Formula & System & Theory & Remark & Result \\
\hline
non-crystalline Ga$_2$O$_3$ & O atom (bonded to 3 Ga; 3.29 Å from the defect) at an O vacancy (charge +2; the missing O was bonded to 3 Ga; nearest metals Ga at 2.1 Å, Ga at 2.1 Å, Ga at 2.2 Å, Ga at 3.1 Å and Ga at 3.1 Å) & HSE06 on r2SCAN geometries & such values missed their lab check; a learned potential made the glass & electric quadrupole coupling constant C_Q of the O-17 nucleus 6.50 MHz \\
a-GaZnO (Ga:Zn = 1:2) & O atom (bonded to 1 Ga and 3 Zn at 1.84 to 2.09 Å) (the higher in coupling of 2 such), melt-quench model no. 5, without defects & HSE06 on r2SCAN geometries & such values missed their lab check; a learned potential made the glass & electric quadrupole coupling constant C_Q of the O-17 nucleus -2.80 MHz \\
a-InGaO (In:Ga = 1:5) & O atom (bonded to 1 In and 2 Ga; 2.66 Å from the defect) at an O vacancy holding one H (charge +1; as H on metal; the missing O was bonded to 3 Ga; nearest metals Ga at 1.9 Å, Ga at 2.2 Å, Ga at 2.5 Å, Ga at 3.4 Å and Ga at 3.4 Å) & HSE06 on r2SCAN geometries & such values missed their lab check; a learned potential made the glass; includes a lasting rearrangement of the glass & electric quadrupole coupling constant C_Q of the O-17 nucleus 5.45 MHz \\
a-GaZnO (Ga:Zn = 5:1) & O atom (bonded to 2 Ga and 1 Zn; 2.23 Å from the defect) at interstitial H (charge -1; as a hydroxyl; nearest metals Ga at 2.4 Å, Ga at 2.6 Å, Ga at 2.7 Å, Zn at 3.0 Å and Ga at 3.2 Å) & r²SCAN & such values missed their lab check; a learned potential made the glass; metals trap two of the electrons & electric quadrupole coupling constant C_Q of the O-17 nucleus 4.48 MHz; EFG asymmetry parameter η 0.58 \\
non-crystalline In$_2$O$_3$ & O atom (bonded to 4 In; 3.64 Å from the defect) at an O vacancy (charge 0; the missing O was bonded to 4 In; nearest metals In at 1.9 Å, In at 2.1 Å, In at 2.3 Å, In at 2.8 Å and In at 3.9 Å) & r²SCAN & such values missed their lab check; a learned potential made the glass; the structure isn't a minimum in HSE06; it may ionize in a larger cell & electric quadrupole coupling constant C_Q of the O-17 nucleus 2.14 MHz; EFG asymmetry parameter η 0.46 \\
In-Ga-Zn oxide (amorphous, 1:1:2 metal atomic ratio) & O atom (bonded to 2 Ga and 1 Zn at 1.81 to 1.92 Å), melt-quench model no. 8, without defects & HSE06 on r2SCAN geometries & such values missed their lab check; a learned potential made the glass & electric quadrupole coupling constant C_Q of the O-17 nucleus 3.72 MHz \\
a-InZnO (In:Zn = 1:2) & O atom (bonded to 4 Zn; 3.52 Å from the defect) at interstitial H (charge +1; as a hydroxyl; nearest metals Zn at 2.4 Å, Zn at 2.5 Å, Zn at 2.6 Å, In at 2.7 Å and Zn at 3.0 Å) & LAK on r2SCAN geometries & such values missed their lab check; a learned potential made the glass & electric quadrupole coupling constant C_Q of the O-17 nucleus 2.05 MHz \\
a-InGaO (In:Ga = 1:2) & O atom (bonded to 3 Ga; 3.86 Å from the defect) at an O vacancy (charge +2; the missing O was bonded to 1 In and 2 Ga; nearest metals Ga at 2.4 Å, In at 2.5 Å, Ga at 2.5 Å, In at 3.1 Å and Ga at 3.6 Å) & LAK on r2SCAN geometries & such values missed their lab check; a learned potential made the glass; includes a lasting rearrangement of the glass & electric quadrupole coupling constant C_Q of the O-17 nucleus 5.41 MHz \\
In-Ga-Zn oxide (amorphous, 1:3:6 metal atomic ratio) & O atom (bonded to 2 In and 2 Zn; 2.54 Å from the defect) at an O vacancy holding two H (charge +2; as one H on metal and a hydroxyl; the missing O was bonded to 3 In and 1 Zn; nearest metals In at 2.2 Å, In at 2.4 Å, Zn at 2.5 Å, In at 3.1 Å and In at 3.2 Å) & LAK on r2SCAN geometries & such values missed their lab check; a learned potential made the glass & electric quadrupole coupling constant C_Q of the O-17 nucleus -2.36 MHz \\
In-Ga-Zn oxide (amorphous, 3:1:1 metal atomic ratio) & O atom (bonded to 2 In and 1 Ga; 2.52 Å from the defect) at an O vacancy holding two H (charge +2; as one H on metal and a hydroxyl; the missing O was bonded to 4 In; nearest metals In at 2.1 Å, In at 2.5 Å, In at 2.6 Å, In at 3.1 Å and In at 3.7 Å) & r²SCAN & such values missed their lab check; a learned potential made the glass & electric quadrupole coupling constant C_Q of the O-17 nucleus 5.46 MHz; EFG asymmetry parameter η 0.36 \\
amorphous Ga-Zn oxide (Ga:Zn = 1:5) & O atom (bonded to 1 Ga and 3 Zn; 2.44 Å from the defect) at an O vacancy holding one H (charge -1; as H on metal; the missing O was bonded to 5 Zn; nearest metals Zn at 2.0 Å, Zn at 2.0 Å, Zn at 2.2 Å, Zn at 2.4 Å and Zn at 2.5 Å) & r²SCAN & such values missed their lab check; a learned potential made the glass; it may ionize in a larger cell; metals trap two of the electrons, and in HSE06 such forms are almost never as stable as charge +1 & electric quadrupole coupling constant C_Q of the O-17 nucleus -3.35 MHz; EFG asymmetry parameter η 0.15 \\
In-Ga-Zn oxide (amorphous, 10:1:1 metal atomic ratio) & O atom (bonded to 2 In, 1 Ga and 1 Zn; 3.21 Å from the defect) at an O vacancy (charge +2; the missing O was bonded to 2 In and 1 Zn; nearest metals Zn at 1.7 Å, In at 2.5 Å, In at 2.6 Å, In at 3.4 Å and In at 3.5 Å) & LAK on r2SCAN geometries & such values missed their lab check; a learned potential made the glass & electric quadrupole coupling constant C_Q of the O-17 nucleus -3.14 MHz \\
amorphous In-Ga-Zn oxide (In:Ga:Zn = 2:1:3) & O atom (bonded to 1 In, 1 Ga and 1 Zn at 1.82 to 2.19 Å), defect-free, quenched sample 4 & HSE06 on r2SCAN geometries & such values missed their lab check; a learned potential made the glass; the sign means little, as η is near 1 & electric quadrupole coupling constant C_Q of the O-17 nucleus -5.37 MHz \\
In-Ga-Zn oxide (amorphous, 3:2:1 metal atomic ratio) & O atom (bonded to 2 In, 1 Ga and 1 Zn; 3.10 Å from the defect) at interstitial H (charge +1; as a hydroxyl; nearest metals Ga at 2.5 Å, In at 2.6 Å, In at 2.7 Å, In at 2.8 Å and In at 2.8 Å) & LAK on r2SCAN geometries & such values missed their lab check; a learned potential made the glass & electric quadrupole coupling constant C_Q of the O-17 nucleus 2.45 MHz \\
amorphous Ga-Zn oxide (Ga:Zn = 2:1) & O atom (bonded to 3 Ga; 3.85 Å from the defect) at interstitial H (charge -1; as H on metal; nearest metals Ga at 1.6 Å, Ga at 2.0 Å, Ga at 2.5 Å, Ga at 3.1 Å and Zn at 3.4 Å) & LAK on r2SCAN geometries & such values missed their lab check; a learned potential made the glass; usually not the lowest form at this charge & electric quadrupole coupling constant C_Q of the O-17 nucleus 5.42 MHz \\
amorphous In-Ga oxide (In:Ga = 2:1) & O atom (bonded to 3 In and 1 Ga; 3.83 Å from the defect) at an O vacancy holding one H (charge -1; as H on metal; the missing O was bonded to 2 In and 1 Ga; nearest metals Ga at 1.8 Å, In at 2.0 Å, In at 2.4 Å, In at 3.4 Å and In at 3.5 Å) & r²SCAN & such values missed their lab check; a learned potential made the glass; it may ionize in a larger cell; metals trap two of the electrons, and in HSE06 such forms are almost never as stable as charge +1; includes a lasting rearrangement of the glass & electric quadrupole coupling constant C_Q of the O-17 nucleus -3.62 MHz; EFG asymmetry parameter η 0.15 \\
a-InGaO (In:Ga = 3:1) & O atom (bonded to 3 In and 1 Ga; to 2 In and 1 Ga without the defect; 3.86 Å from the defect) at interstitial H (charge -1; as a hydroxyl; nearest metals In at 2.6 Å, In at 2.6 Å, In at 2.7 Å, In at 2.7 Å and In at 3.1 Å) & HSE06 on r2SCAN geometries & such values missed their lab check; a learned potential made the glass; metals trap two of the electrons, and in HSE06 such forms are almost never as stable as charge +1; includes a lasting rearrangement of the glass & electric quadrupole coupling constant C_Q of the O-17 nucleus 3.77 MHz \\
a-InZnO (In:Zn = 1:3) & O atom (bonded to 2 In and 2 Zn; 3.28 Å from the defect) at an O vacancy holding two H (charge 0; as two H on metals; the missing O was bonded to 3 In and 1 Zn; nearest metals In at 1.7 Å, Zn at 2.3 Å, In at 2.4 Å, In at 2.7 Å and In at 3.6 Å) & r²SCAN & such values missed their lab check; a learned potential made the glass & electric quadrupole coupling constant C_Q of the O-17 nucleus 2.25 MHz; EFG asymmetry parameter η 0.66 \\
a-GaZnO (Ga:Zn = 1:1) & O atom (bonded to 1 Ga and 2 Zn at 1.90 to 1.91 Å), melt-quench model no. 8, without defects & r²SCAN & such values missed their lab check; a learned potential made the glass & electric quadrupole coupling constant C_Q of the O-17 nucleus 4.34 MHz; EFG asymmetry parameter η 0.65 \\
a-InZnO (In:Zn = 5:1) & O atom (bonded to 2 In and 1 Zn; 3.97 Å from the defect) at interstitial H (charge -1; as H on metal; nearest metals In at 1.8 Å, In at 1.9 Å, In at 2.1 Å, Zn at 3.1 Å and In at 3.4 Å) & HSE06 on r2SCAN geometries & such values missed their lab check; a learned potential made the glass; the structure isn't a minimum in HSE06; usually not the lowest form at this charge & electric quadrupole coupling constant C_Q of the O-17 nucleus 5.39 MHz \\
In-Ga-Zn oxide (amorphous, 2:1:2 metal atomic ratio) & O atom (bonded to 1 In and 3 Zn; 3.99 Å from the defect) at interstitial H (charge +1; as a hydroxyl; nearest metals Zn at 2.5 Å, In at 2.7 Å, Zn at 2.7 Å, In at 2.8 Å and In at 3.5 Å) & HSE06 on r2SCAN geometries & such values missed their lab check; a learned potential made the glass; includes a lasting rearrangement of the glass & electric quadrupole coupling constant C_Q of the O-17 nucleus 3.01 MHz \\
amorphous In-Ga-Zn oxide (In:Ga:Zn = 1:2:1) & O atom (bonded to 2 In and 1 Ga; 2.96 Å from the defect) at an O vacancy with one H 3.9 Å away (charge -1; as H on metal; the missing O was bonded to 1 In, 2 Ga and 1 Zn; the metals nearest to the vacant site are Ga at 1.8 Å, In at 2.0 Å, In at 2.2 Å, Zn at 2.5 Å and In at 3.2 Å) & r²SCAN & such values missed their lab check; a learned potential made the glass; the structure isn't a minimum in HSE06; metals trap two of the electrons, and in HSE06 such forms are almost never as stable as charge +1 & electric quadrupole coupling constant C_Q of the O-17 nucleus 3.66 MHz; EFG asymmetry parameter η 0.65 \\
In-Ga-Zn oxide (amorphous, 5:1:6 metal atomic ratio) & O atom (neighbours Ga at 2.00 Å (which has 5 O), Zn at 2.01 Å (4 O), In at 2.06 Å (4 O), Zn at 2.06 Å (4 O); 1.72 Å from the defect) at an O vacancy (charge +2; the missing O was bonded to 2 In and 2 Zn; nearest metals Zn at 2.2 Å, In at 2.2 Å, Zn at 2.6 Å, In at 2.6 Å and Ga at 3.3 Å) & r²SCAN & such values missed their lab check; a learned potential made the glass; the sign means little, as η is near 1 & electric quadrupole coupling constant C_Q of the O-17 nucleus 2.20 MHz; EFG asymmetry parameter η 0.92 \\
a-InZnO (In:Zn = 1:5) & O atom (bonded to 4 Zn; 3.63 Å from the defect) at interstitial H (charge +1; as a hydroxyl; nearest metals Zn at 2.3 Å, Zn at 2.4 Å, Zn at 2.5 Å, Zn at 2.6 Å and Zn at 3.1 Å) & r²SCAN & such values missed their lab check; a learned potential made the glass & electric quadrupole coupling constant C_Q of the O-17 nucleus -2.08 MHz; EFG asymmetry parameter η 0.41 \\